Calculated properties

DFT (PBEsol) gives strontium indium oxide (SrIn$_2$O$_4$) in Fd$\bar{3}$m (remark: without LO-TO splitting) a highest-frequency Γ mode without LO–TO splitting of 581 1/cm.
AM05 predicts that ordered In$_{0.25}$Ga$_{0.75}$P$_{0.75}$Sb$_{0.25}$ in P3m1 (remark: without LO-TO splitting) has a highest-frequency Γ mode without LO–TO splitting of 360 1/cm.
DFT (PBEsol) predicts that strontium silver fluoride (SrAgF$_4$) in I4/mcm (remark: without LO-TO splitting) has a highest-frequency Γ mode without LO–TO splitting of 427 1/cm.
DFT (PBEsol) predicts that MoPdNi2Ge2 in P4mm (-1.5% uniaxial strain along [001], other dimensions held) (remark: without LO-TO splitting) has a highest-frequency Γ mode without LO–TO splitting of 299 1/cm.
DFT (PBEsol) predicts that TiAgCl6 in P-1 (remark: without LO-TO splitting) has a highest-frequency Γ mode without LO–TO splitting of 387 1/cm.
PET-OMat-S (machine-learned potential) predicts that ordered Sn$_{0.5}$Ge$_{0.4}$Si$_{0.1}$ in Imm2 (under an applied pressure of 4 GPa) (remark: without LO-TO splitting) has a highest-frequency Γ mode without LO–TO splitting of 347 1/cm.
hybrid DFT (HSE06) gives BeCuAgGeS$_4$ in I$\bar{4}$ (remark: without LO-TO splitting) a highest-frequency Γ mode without LO–TO splitting of 548 1/cm.
PET-MAD-S 1.6+D3(BJ) (machine-learned potential) predicts that Zn$_2$As$_3$Br in C2/c (remark: without LO-TO splitting) has a highest-frequency Γ mode without LO–TO splitting of 269 1/cm.
BEEF-vdW predicts that intermetallic Co$_2$NiAl in P4/mmm (under an applied pressure of 12 GPa) (remark: without LO-TO splitting) has a highest-frequency Γ mode without LO–TO splitting of 379 1/cm.
EAM (force field) predicts that intermetallic Ti$_3$Mo$_2$ in R$\bar{3}$m (biaxially strained by +2% in the (0001) plane, cell otherwise fixed) (remark: without LO-TO splitting) has a highest-frequency Γ mode without LO–TO splitting of 297 1/cm.
DFT (r2SCAN) predicts that AgAlSe2 in P42/m (remark: without LO-TO splitting) has a highest-frequency Γ mode without LO–TO splitting of 436 1/cm.
PET-OMat-S (machine-learned potential) gives Ga$_8$N$_5$P$_3$ in P3m1 (remark: without LO-TO splitting) a highest-frequency Γ mode without LO–TO splitting of 630 1/cm.